Calculated properties

Within WC, the (110) surface of rock-salt LuS (Fm-3m) (11.3 Å film) is found to have a surface energy σ of 1.3 J/m².

Within DFT-LDA, the (110) CaH2 surface (Fm-3m, #225) (22.8 Å thick film) (remark: doubtful: the k-points may have missed a band edge, or a crossing of bands) is found to have an EA of 2.5 eV.